First-principles data

| Compound | Case | Method | Remark | Result |
|---|---|---|---|---|
| interstitial H in the subsurface of Ni/Si-terminated NiSi(111) | axes b < a < c, 1.3 H atoms/nm², most stable site up to 2.15 Å deep | rev-vdW-DF2 | this method missed its lab check on pure metals | absorption energy (H taken from gaseous ½ H2, negative if exothermic) 0.65 eV; energy relative to H on the surface 1.27 eV |
| interstitial F in the subsurface of Al/Sc-terminated Al₃Sc(111) | 1.1 F atoms/nm², lowest-energy site within 2.15 Å below the surface | BEEF-vdW on rescaled rev-vdW-DF2 geometries | the same calculation in rev-vdW-DF2 missed its lab check on pure metals | absorption energy (F taken from gaseous HF minus ½ H2, negative if exothermic) 0.25 eV; energy relative to F on the surface 2.02 eV |
| subsurface B interstitial at the Si-terminated CoSi₂(111) surface | 2.0 B nm⁻², minimum-energy site for 2.58 Å ≤ depth ≤ 5.16 Å | rev-vdW-DF2 | this method missed its lab check on pure metals; the thin clean slab is slightly more stable with its upper planes slid | absorption energy (B taken from gaseous BH3 minus 3/2 H2, negative if exothermic) 0.97 eV; energy relative to B on the surface 1.02 eV |
| interstitial O in the Al(111) subsurface | 2.0 O atoms/nm², lowest-energy site within 2.15 Å below the surface | BEEF-vdW on rescaled rev-vdW-DF2 geometries | the same calculation in rev-vdW-DF2 missed its lab check on pure metals | absorption energy (O taken from gaseous H2O minus H2, negative if exothermic) -1.12 eV; energy relative to O on the surface 0.84 eV |
| interstitial B in the Ru(0001) subsurface | 1.7 B nm⁻², minimum-energy site for 2.15 Å ≤ depth ≤ 4.3 Å | BEEF-vdW on rescaled rev-vdW-DF2 geometries | the same calculation in rev-vdW-DF2 missed its lab check on pure metals | absorption energy (B taken from gaseous BH3 minus 3/2 H2, negative if exothermic) 0.16 eV; energy relative to B on the surface 1.02 eV |
| subsurface interstitial Cl under the Ir(111) surface | 1.7 Cl atoms/nm², most stable site 2.15 to 4.3 Å deep | BEEF-vdW on rescaled rev-vdW-DF2 geometries | the same calculation in rev-vdW-DF2 missed its lab check on pure metals; a whole plane shifted sideways, so it may depend on the slab's size; metastable, as a structure with a displaced host atom lies over 1 eV lower | absorption energy (Cl taken from gaseous HCl minus ½ H2, negative if exothermic) 8.09 eV; energy relative to Cl on the surface 8.78 eV |
| subsurface N interstitial at the Si-terminated NiSi₂(111) surface | 2.0 N atoms/nm², lowest-energy site within 2.58 Å below the surface | r²SCAN+rVV10 on rescaled rev-vdW-DF2 geometries | the same calculation in rev-vdW-DF2 missed its lab check on pure metals; a whole plane shifted sideways, so it may depend on the slab's size | absorption energy (N taken from gaseous NH3 minus 3/2 H2, negative if exothermic) 2.23 eV; energy relative to N on the surface 0.59 eV |
| H absorbed interstitially just under the Si-terminated (112) surface of MoSi₂ (tetragonal) | 1.2 H atoms/nm², lowest-energy site within 2.15 Å below the surface | BEEF-vdW on rescaled rev-vdW-DF2 geometries | the same calculation in rev-vdW-DF2 missed its lab check on pure metals | absorption energy (H taken from gaseous ½ H2, negative if exothermic) 0.89 eV; energy relative to H on the surface 1.38 eV |
| subsurface H interstitial at the Al-terminated Al₃Ti(110) surface | 1.4 H atoms/nm², lowest-energy site within 2.15 Å below the surface | r²SCAN+rVV10 on rescaled rev-vdW-DF2 geometries | the same calculation in rev-vdW-DF2 missed its lab check on pure metals | absorption energy (H taken from gaseous ½ H2, negative if exothermic) 0.12 eV; energy relative to H on the surface 0.29 eV |
| subsurface interstitial B under the stepped Mo(321) surface | 1.8 B atoms/nm², most stable site 2.15 to 4.3 Å deep | BEEF-vdW on rescaled rev-vdW-DF2 geometries | the same calculation in rev-vdW-DF2 missed its lab check on pure metals | absorption energy (B taken from gaseous BH3 minus 3/2 H2, negative if exothermic) 0.51 eV; energy relative to B on the surface 1.58 eV |
| interstitial C in the subsurface of Al/Rh-terminated RhAl(110) | 1.3 C nm⁻², minimum-energy site for 2.15 Å ≤ depth ≤ 4.3 Å | RPBE on rescaled rev-vdW-DF2 geometries | the same calculation in rev-vdW-DF2 missed its lab check on pure metals | absorption energy (C taken from gaseous CH4 minus 2 H2, negative if exothermic) 5.11 eV; energy relative to C on the surface 1.81 eV |
| subsurface interstitial H under the W(110) surface | 1.8 H atoms/nm², most stable site 2.15 to 4.3 Å deep | RPBE on rescaled rev-vdW-DF2 geometries | the same calculation in rev-vdW-DF2 missed its lab check on pure metals | absorption energy (H taken from gaseous ½ H2, negative if exothermic) 1.06 eV; energy relative to H on the surface 1.67 eV |
| subsurface interstitial O under the Al-terminated γ-TiAl(110) surface | indices of the four-atom cell, 1.5 O atoms/nm², most stable site up to 2.15 Å deep | BEEF-vdW on rescaled rev-vdW-DF2 geometries | the same calculation in rev-vdW-DF2 missed its lab check on pure metals | absorption energy (O taken from gaseous H2O minus H2, negative if exothermic) -1.09 eV; energy relative to O on the surface 0.76 eV |
| Si-terminated C54-TiSi₂(111) with subsurface interstitial P | axes a < b < c, 1.5 P atoms/nm², most stable site 2.15 to 4.3 Å deep | r²SCAN+rVV10 on rescaled rev-vdW-DF2 geometries | the same calculation in rev-vdW-DF2 missed its lab check on pure metals; the clean surface is partly reconstructed; metastable, as a structure with a displaced host atom lies over 1 eV lower | absorption energy (P taken from gaseous PH3 minus 3/2 H2, negative if exothermic) 2.66 eV; energy relative to P on the surface 3.41 eV |
| interstitial O in the subsurface of Al/Ir-terminated IrAl(110) | 2.0 O atoms/nm², lowest-energy site within 2.15 Å below the surface | RPBE on rescaled rev-vdW-DF2 geometries | the same calculation in rev-vdW-DF2 missed its lab check on pure metals | absorption energy (O taken from gaseous H2O minus H2, negative if exothermic) 3.55 eV; energy relative to O on the surface 3.56 eV |
| subsurface interstitial O under the Al-terminated θ-CuAl2(001) surface | 1.4 O atoms/nm², most stable site 2.15 to 5 Å deep | BEEF-vdW on rescaled rev-vdW-DF2 geometries | the same calculation in rev-vdW-DF2 missed its lab check on pure metals | absorption energy (O taken from gaseous H2O minus H2, negative if exothermic) -1.19 eV; energy relative to O on the surface 0.83 eV |
| interstitial N in the Ta(110) subsurface | 1.6 N atoms/nm², lowest-energy site within 2.15 Å below the surface | rev-vdW-DF2 | this method missed its lab check on pure metals | absorption energy (N taken from gaseous NH3 minus 3/2 H2, negative if exothermic) -1.51 eV; energy relative to N on the surface 0.60 eV |
| interstitial O in the Cu(111) subsurface | 2.0 O nm⁻², minimum-energy site for 2.15 Å ≤ depth ≤ 4.3 Å | rev-vdW-DF2 | this method missed its lab check on pure metals | absorption energy (O taken from gaseous H2O minus H2, negative if exothermic) 2.35 eV; energy relative to O on the surface 1.68 eV |
| subsurface O interstitial at the Si-terminated IrSi(011) surface | axes b < a < c, 1.3 O atoms/nm², most stable site 2.15 to 4.3 Å deep | BEEF-vdW on rescaled rev-vdW-DF2 geometries | the same calculation in rev-vdW-DF2 missed its lab check on pure metals; a whole plane shifted sideways, so it may depend on the slab's size | absorption energy (O taken from gaseous H2O minus H2, negative if exothermic) 2.45 eV; energy relative to O on the surface 2.35 eV |
| interstitial N in the subsurface of Al/Ni-terminated NiAl(110) | 1.4 N atoms/nm², lowest-energy site within 2.15 Å below the surface | BEEF-vdW on rescaled rev-vdW-DF2 geometries | the same calculation in rev-vdW-DF2 missed its lab check on pure metals | absorption energy (N taken from gaseous NH3 minus 3/2 H2, negative if exothermic) 1.72 eV; energy relative to N on the surface 0.97 eV |
| subsurface interstitial C under the Rh(110) surface | 1.6 C atoms/nm², most stable site 2.15 to 4.3 Å deep | r²SCAN+rVV10 on rescaled rev-vdW-DF2 geometries | the same calculation in rev-vdW-DF2 missed its lab check on pure metals | absorption energy (C taken from gaseous CH4 minus 2 H2, negative if exothermic) 2.32 eV; energy relative to C on the surface 1.10 eV |
| H absorbed interstitially just under the Si-terminated (112) surface of WSi₂ (tetragonal) | 1.2 H nm⁻², minimum-energy site for 2.15 Å ≤ depth ≤ 4.3 Å | RPBE on rescaled rev-vdW-DF2 geometries | the same calculation in rev-vdW-DF2 missed its lab check on pure metals | absorption energy (H taken from gaseous ½ H2, negative if exothermic) 1.13 eV; energy relative to H on the surface 1.69 eV |
| interstitial H in the Pt(111) subsurface | 2.1 H nm⁻², minimum-energy site for 2.15 Å ≤ depth ≤ 4.3 Å | r²SCAN+rVV10 on rescaled rev-vdW-DF2 geometries | the same calculation in rev-vdW-DF2 missed its lab check on pure metals | absorption energy (H taken from gaseous ½ H2, negative if exothermic) 0.60 eV; energy relative to H on the surface 1.21 eV |